Computed values

| Crystal | Space group | System | Functional | Remark | Result |
|---|---|---|---|---|---|
| dissociation of adsorbed Al(CH3CH(CH2)CH3) into adsorbed Al and adsorbed CH3CH(CH2)CH3 on the Al-terminated Al3Ta(110) surface | - | - | rev-vdW-DF2 | this method puts whole depositions too far uphill | reaction energy (each species adsorbed separately) -0.05 eV |
| (-111)-oriented monoclinic HfO2 after surface hydroxylation (2.3 × 10¹⁴ terminal and 2.3 × 10¹⁴ bridging OH groups/cm²) | - | surface O atom (bonded to H and Hf, and to Si of the adsorbate; donating an H bond to O; 0.1 Å below the adsorbate-free surface's top heavy atom) beside intact adsorbed Si2Cl6, coverage 0.76 per nm² | r²SCAN ΔSCF on r²SCAN+rVV10 geometries | its lab check passed, but had no case like this; partly dissociated, with a bond stretched by over 18%; at best metastable, as a reacted form is lower | core-level O 1s binding energy (from the vacuum level of the adsorbate-free surface, calibrated to one measured line) 536.85 eV; core-level O 1s binding-energy shift (relative to the substrate's own line) 1.65 eV; initial-state part of the O 1s shift (relative to the substrate's own line) 0.64 eV; final-state (screening) part of the O 1s shift (relative to the substrate's own line) 1.01 eV |
| fragmentation of adsorbed SiI4 into adsorbed SiI3 and one iodine adatom on the Si-terminated (112) face of tetragonal MoSi2 with silicon predeposited at an areal density of 7.3 atoms/nm² | - | 1.24 nm² cell | RPBE//rev-vdW-DF2 | the search may have missed a lower arrangement of the layer | energy of the transition state relative to the gas-phase reactant 0.94 eV |
| third transition state in the aqueous cleavage of the Hf-O bond of Hf(OH)3-OTi(OH)3 (a cluster model of doped or mixed HfO2) by HF | - | 3 further explicit waters, etchant at 1 mol/L, a path on which the metal first binds the new group; at this point: Hf-O breaks | B3LYP-D4/C-PCM | - | Hf-O distance (bond to the leaving group) 3.272 Å; magnitude of the imaginary frequency 54 cm-1 |
| α-cristobalite SiO2(101) with a surface fluorine density of 4.9 nm⁻² | - | etch step (*O)3SiF + HF(g) → (*O)2SiF2 + *OH (HF breaking the Si-O back bond), 1.63 nm² cell | r²SCAN+rVV10 | not checked against measurements | adsorption energy before reaction (negative if bound) -0.27 eV; reaction energy (from the separated reactants to the product) 0.03 eV; reaction energy (from the separated reactants to the product, at the best site found) -0.40 eV |
| Al at the Σ3 (111)[1-10] symmetric tilt grain boundary in bcc Mo | - | one solute atom per 0.69 nm² | r²SCAN | not checked against measurements | free-surface segregation energy from a substitutional site in bulk Mo (negative if bound) (solute at its most stable site on either fracture surface) -0.71 eV |
| a-Si2N2O surface with 1.7 NH2 nm⁻², 3.4 OH nm⁻² and 3.4 NH nm⁻² | - | reaction Ge2H6 → Ge2H5* + H* (with the H going to the surface's N or O, opening one of the surface's Si-N bonds), 1.18 nm² cell, gas at 10 Pa | transition-state theory on rev-vdW-DF2//r²SCAN+rVV10 | this method missed its lab check on sticking probabilities; an unconfirmed saddle; its edge-sharing tetrahedra may be unusually reactive; one patch of a glass that a learned potential made; the product can fall back, so it assumes a further step that takes 1 s; the saddle may be that of another motion; the slab has a lower form; with estimated vibrations | log10 of the net rate per site in s⁻¹, ignoring competing reactions (150 °C) -14.7; log10 of the net rate per site in s⁻¹, ignoring competing reactions (250 °C) -14.3; log10 of the net rate per site in s⁻¹, ignoring competing reactions (350 °C) -14.0; log10 of the net rate per site in s⁻¹, ignoring competing reactions (450 °C) -13.8 |
| 4H-silicon carbide | - | W interstitial, 4H polytype, charge +3, spin 1/2, about Cs symmetry, nucleus: Si with 4 C at 1.83 to 1.99 Å and 1 W at 2.50 Å, 2.5 Å from the atom with the most spin, mean of 2 alike | DD-PBE0 on HSE06 geometries | - | net spin on the atom (in its Voronoi cell) 0.026 electrons |
| o-Hf0.75Zr0.25O2 (Pca2₁, polar) with 1.56% of O sites vacant and uncompensated | - | stress-free, one quasi-random Hf24Zr8O63 cell, single domain, axis 1 the long one and 3 along the polarization as counted from fluorite | r²SCAN | not checked against measurements | piezoelectric constant e33 -1.47 C/m²; piezoelectric constant e31 -1.75 C/m²; piezoelectric constant e32 -1.53 C/m²; piezoelectric constant e15 -0.27 C/m²; piezoelectric constant e24 0.65 C/m² |
| reaction Ru(EtCp)2(g) + 28 N2O(g) → Ru(s) + 14 CO2(g) + 9 H2(g) + 28 N2(g) | - | - | ωB97M-V with measured sublimation enthalpies | this method missed its lab check | reaction enthalpy at 298 K -82.85 eV |
| gas-phase dissociative ionization e⁻ + AlCl2(OSiMe3) → AlCl2 + OSiMe3⁺ (rearranged) + 2 e⁻ | - | - | r²SCAN-D4//ωB97X-D3(BJ) | not checked against measurements | thermochemical threshold energy at 0 K 11.57 eV |
| gaseous YCp3(NH2Me) | - | - | PBE0-D3(BJ) | - | shortest Y-C distance (centre to ligand) 2.676 Å; longest Y-C distance (centre to ligand) 2.752 Å; Y-N distance (centre to ligand) 2.524 Å; intrinsic atomic orbital charge on the central Y 1.18 e; Bader charge on the central Y 1.96 e |
| V_O near the interfaces of a HfO2/SiO2 bilayer on Si(110) | - | 1.0 Å into the amorphous SiO2 from interface 2, the first interface of SiO2 with HfO2, at a site bonded to 2 Hf + 1 Si, Fermi level at the VBM of Si, against O2 molecules | r²SCAN | one site in one model; includes a wider rearrangement of the stack; not checked against measurements | formation energy (charge +2) 6.12 eV |
| tetragonal PdPb2 | No. 140 | r2SCAN structure | PBEsol | - | mean Fermi velocity 8.06 ×10⁵ m/s |
| gas-phase electron-impact dissociative ionization SnCl3(NiPr2) + e⁻ → SnCl2(NiPr2)⁺ (weakly bound complex) + Cl + 2e⁻ | - | - | ωB97M-V//ωB97X-D3(BJ) | not checked against measurements | thermochemical threshold energy at 0 K 8.97 eV |
| cubic zinc telluride | No. 216 | Mg_Zn at the ISF on the (111) plane, charge 0 | HSE06 on r²SCAN geometries | not checked against measurements | segregation energy (on the site nearest the fault plane, negative if bound) -0.023 eV |
| gas-phase reaction [Sr(OMe)2]2 → 2 Sr(OMe)2 | - | - | PBE0-D3(BJ) | not checked against measurements | dissociation enthalpy at 298 K 223.8 kJ/mol; reaction entropy at 298 K and 1 bar 182 J/(mol K) |
| amorphous InGaZnO4 | - | H atom (neighbours Ga at 1.65 Å (which has 4 O), In at 2.09 Å (5 O); nearest O at 2.52 and 2.52 Å) at an O vacancy holding one H (charge -1; as H on metal; the missing O was bonded to 3 In and 1 Ga; nearest metals Ga at 2.0 Å, Ga at 2.2 Å, In at 2.3 Å, In at 2.3 Å and In at 2.9 Å) | r²SCAN | such values missed their lab check, which had only other elements; a learned potential made the glass; metals trap two of the electrons, and in HSE06 such forms are almost never as stable as charge +1; includes a lasting rearrangement of the glass | quadrupole coupling C_Q of ²H 0.072 MHz; field-gradient asymmetry η 0.09 |
| gaseous Ga(allyl)Me | - | name: (allyl)(methyl)gallium | ωB97X-D3(BJ) | - | Hirshfeld charge on the Ga atom 0.31 e; Hirshfeld charge on the allyl ligand -0.15 e; Hirshfeld charge on the methyl ligand -0.15 e; Hirshfeld spin population on the Ga atom 0.71; Hirshfeld spin population on the allyl ligand 0.16; Hirshfeld spin population on the methyl ligand 0.13 |
| substitutional C on the N site at the 180° domain wall lying in the (10-10) plane of wurtzite AlN | - | the zigzag inversion boundary IDB*, at +2% biaxial strain across the polar axis, charge -1, one defect per 93 Å² of wall, wall moving held flat | r²SCAN+rVV10 | not checked against measurements | barrier for the same area of wall without the defect 2.525 eV |
| amorphous InGaZnO_x (In/Ga/Zn molar ratio 4/2/3) | - | O atom (bonded to 3 In; 4.00 Å from the defect) at interstitial H (charge -1; as a hydroxyl; nearest metals Zn at 2.5 Å, Zn at 2.5 Å, In at 2.6 Å, In at 2.9 Å and In at 3.0 Å) | r²SCAN | such values missed their lab check; a learned potential made the glass; it may ionize in a larger cell; metals trap two of the electrons, and in HSE06 such forms are almost never as stable as charge +1 | quadrupole coupling C_Q of ¹⁷O 5.29 MHz; field-gradient asymmetry η 0.04 |
| regular Si-Ge bond near the interface of SiO2 on Ge(001) | - | 0.2 Å into the amorphous SiO2 from interface 2, total charge 0, reaction: Si-Ge + H2 → Si-H + H-Ge | HISS + transition-state theory with a kT/h prefactor | one path at one site in one model; the reactants have a lower arrangement; not checked against measurements | log10 of the zero-point-corrected forward rate per second (at 125 °C) -16.7; log10 of the zero-point-corrected forward rate per second (at 400 °C) -4.4 |
| the aqueous equilibrium [V(OH)(H2O)5]²⁺ ⇌ [V(OH)2(H2O)4]⁺ + H⁺ | - | - | ωB97M-V/C-PCM//B3LYP-D4 with no outer waters and a literature proton hydration energy | the same calculation in ωB97M-V/SMD missed its lab check | pKa at 25 °C -3.5 |
| short-circuited RuO2(100)/AlN(0001)/RuO2(100) capacitor with a wurtzite film and O-terminated electrodes | - | 8 cation planes thick, rutile RuO2 strained to fit the film, single domain | TASK on r²SCAN+rVV10 geometries | the same calculation in r2SCAN+rVV10 missed its lab check; an electrode reconstructed; an interface reacted; includes any change in the interface's bonding | change in the electron barrier on polarization switching (pointing away from the electrode minus toward it) 1.65 eV |
| clean TiN(100) | - | reaction hexyne → C6H9* + H* (by C-H scission, with the H going to the surface's N; hexyne = 3-hexyne), 1.16 nm² cell | r²SCAN+rVV10 | - | Bader charge of the reacting Ti atom at the transition state 1.86 e; Bader charge of the reacting N atom at the transition state -1.73 e; Bader charge of the reacting C atom at the transition state -0.16 e; Bader charge of the reacting H atom at the transition state 0.32 e |
| displacement of 3 H2O from [Hf(OH)2(H2O)6]²⁺(aq) by C2H4O2(aq) to form [Hf(C2H3O2)(OH)(H2O)4]²⁺(aq) | - | ligand, in any protonation state: acetate | ωB97M-V/SMD//B3LYP-D4 with 12 explicit outer waters | not checked against measurements, and ωB97M-V/SMD's mean absolute error on binding constants is 1.8 log units | log10 of the equilibrium constant at 25 °C 4.3; standard Gibbs energy of reaction at 25 °C -24.6 kJ/mol |
| interstitial N2 in a-InGaZnO with In:Ga:Zn = 3:2:1 | - | at a site beside a void where it rests at charge 0 as an N2 molecule, with N bonded to no metal, and N bonded to In at 2.63 Å, Fermi level at the conduction band minimum, against N2 gas | HSE06 | a learned potential made the glass; not checked against measurements; without dispersion; one site in one model | formation energy (charge 0) 1.28 eV |
| singly coordinated O bonded to one Al near the a-Al2O3/monolayer WSe2 interface | - | 1.2 Å into the amorphous Al2O3 from interface 2, Fermi level at the VBM of monolayer WSe2, against H2 molecules | HSE06+D3(BJ) | one site in one model; the defect moves or rebonds away from this site; not checked against measurements | formation energy from the H-passivated site (charge -1) 1.64 eV |
| (0001) surface of β-Si3N4 with NH2 and NH coverages of 6.0 and 6.0 nm⁻² | - | C atom (in C10H24MoN3; bonded to N and 3 C; one of 2 alike) of the adsorbed product of the step N-H* + Mo(NtBu)2(NMe2)2 → N-Mo(NtBu)2(NMe2)* + HNMe2, coverage 0.67 per nm² | r²SCAN on r²SCAN+rVV10 geometries | the product may have lower forms | Bader charge of C (ground state) 0.45 e; Bader charge of C (with the core hole, counting its charge) -0.66 e; adsorbate's gain of Bader electrons with the core hole (which overstates the charge transfer) 0.14; range of the initial-state C 1s shifts over the like atoms (highest less lowest) 0.16 eV |
| elementary reaction Rh(acac)3(ads) + O(ads) → Rh(CH3C(O)CHC(CH2)O)(acac)2(ads) + OH(ads) on the Rh(211) surface | - | acac: acetylacetonate | RPBE//rev-vdW-DF2 | - | activation barrier from the separately adsorbed reactants 2.37 eV |
| reaction Al(Me-amd)(CH3)2* → Al(Me-amd)(CH3)* + CH3* on Al-terminated RuAl(100) | - | Me-amd: N,N'-dimethylacetamidinate | rev-vdW-DF2 | this method missed its lab check | activation barrier from the adsorbed reactant 0.95 eV; energy of the transition state relative to the gas-phase reactant -0.92 eV |
| gas-phase dissociation SiF2(OMe)⁺ → SiF2⁺ + OCH3 | - | - | ωB97M-V//ωB97X-D3(BJ) | not checked against measurements | dissociation energy at 0 K 5.65 eV |